{"formula": "4H-silicon carbide", "case": "carbon–silicon divacancy (V_C–V_Si), 4H polytype, charge -1, spin 1/2, on the quasi-cubic site of C and the quasi-cubic site of Si, about Cs symmetry, nucleus: C with 3 Si at 1.82 to 1.84 Å, with the most spin", "xc": "DD-PBE0 on HSE06 geometries", "¹³C Fermi contact term a [MHz]": 103, "¹³C anisotropic hyperfine parameter b (A∥ = a + 2b) [MHz]": 51.0, "∫(ρ↑ − ρ↓) dV over the atom's Voronoi cell [electrons]": 0.582}